DFT results

| formula | space group | case | functional | remark | ω_max(Γ) [1/cm] |
|---|---|---|---|---|---|
| Ag₅PS₄I₂ | Amm2 | +1% biaxial strain in the (001) plane | PET-OMat-S (machine-learned potential) | without LO-TO splitting | 480 |